{"compound": "Cd2SnGeAs4", "space_group": "I-4", "method": "hybrid DFT (HSE06)", "computed least direct gap [eV]": 0.41}
{"compound": "In2GeTe6", "space_group": "C2/c, monoclinic", "method": "r²SCAN+rVV10", "static permittivity": 32.4}